Simulation summary

formula; space group; functional; formation energy [eV/atom]
tetragonal strontium hafnium titanium oxide (Sr3HfTi2O9); P4/mmm; MACE-MPA-0+D3(BJ) (machine-learned potential); -3.4